{"compound": "the gas-phase dissociation Al2Cl6 → AlCl3 + AlCl3", "method": "B2GP-PLYP-D3(BJ)//ωB97X-D3(BJ)", "remark": "not checked against measurements", "BDE at 0 K [eV]": 1.39}
{"compound": "gas-phase dissociation Ir(NMe2)3 → Ir(NMe2)2 + NMe2", "method": "B2GP-PLYP-D3(BJ)//ωB97X-D3(BJ)", "remark": "not checked against measurements", "BDE at 0 K [eV]": 3.15}
{"compound": "gas-phase dissociation GeH(vinyl) → Ge(vinyl) + H", "method": "CCSD(T)//ωB97X-D3(BJ)", "remark": "not checked against measurements", "BDE at 0 K [eV]": 2.96}
{"compound": "Mo(CO)₄(OH₂) → Mo(CO)₃(OH₂) + CO (gas phase)", "method": "PBE0-D3(BJ)//ωB97X-D3(BJ)", "remark": "not checked against measurements", "BDE at 0 K [eV]": 1.65}
{"compound": "removal of one fluorine atom from an isolated AlOF₂ molecule to leave AlOF", "method": "PBE0-D3(BJ)//ωB97X-D3(BJ)", "remark": "not checked against measurements", "BDE at 0 K [eV]": 4.95}
{"compound": "the gas-phase dissociation COBr2 → CBr2 + O", "method": "PBE0-D3(BJ)//ωB97X-D3(BJ)", "remark": "not checked against measurements", "BDE at 0 K [eV]": 7.33}
{"compound": "removal of one fluorine atom from an isolated SiF₂(NH₃) molecule to leave SiF(NH₃)", "method": "ωB97M-V//ωB97X-D3(BJ)", "remark": "not checked against measurements", "BDE at 0 K [eV]": 6.55}
{"compound": "removal of one chlorine atom from an isolated CClBrI molecule to leave CBrI", "method": "PBE0-D3(BJ)//ωB97X-D3(BJ)", "remark": "not checked against measurements", "BDE at 0 K [eV]": 3.24}
{"compound": "gas-phase dissociation Ta(tBu)Cl4 → TaCl4 + tBu", "method": "B2GP-PLYP-D3(BJ)//ωB97X-D3(BJ)", "remark": "not checked against measurements", "BDE at 0 K [eV]": 2.09}
{"compound": "removal of one hydrogen atom from an isolated AlH(AsH₃) molecule to leave Al(AsH₃)", "method": "r2SCAN-D4//ωB97X-D3(BJ)", "remark": "not checked against measurements; the neutral has a lower form", "BDE at 0 K [eV]": 2.84}
{"compound": "gas-phase dissociation CuCp(NCMe) → Cu(NCMe) + Cp", "system": "NCMe: acetonitrile", "method": "r2SCAN-D4//ωB97X-D3(BJ)", "remark": "not checked against measurements", "BDE at 0 K [eV]": 3.46}
{"compound": "gas-phase CoS homolysis to Co and S", "method": "PBE0-D3(BJ)//ωB97X-D3(BJ)", "remark": "not checked against measurements", "BDE at 0 K [eV]": 3.59}
{"compound": "gas-phase dissociation Ir(iPr-amd) → Ir + iPr-amd", "system": "iPr-amd: N,N'-diisopropylacetamidinato", "method": "PBE0-D3(BJ)//ωB97X-D3(BJ)", "remark": "not checked against measurements; includes a large, rough spin-orbit shift", "BDE at 0 K [eV]": 3.08}
{"compound": "gas-phase PtCl homolysis to Pt and Cl", "method": "PBE0-D3(BJ)//ωB97X-D3(BJ)", "remark": "not checked against measurements; a ground state's spin is unsure", "BDE at 0 K [eV]": 3.34}
{"compound": "W(CO)(PH₃) → W(PH₃) + CO (gas phase)", "method": "PBE0-D3(BJ)//ωB97X-D3(BJ)", "remark": "not checked against measurements; a ground state's spin is unsure", "BDE at 0 K [eV]": 2.14}
{"compound": "gas-phase dissociation SiH2(OEt) → SiH2 + OEt", "method": "B2GP-PLYP-D3(BJ)//ωB97X-D3(BJ)", "remark": "not checked against measurements; a structure keeps a stray imaginary mode", "BDE at 0 K [eV]": 3.81}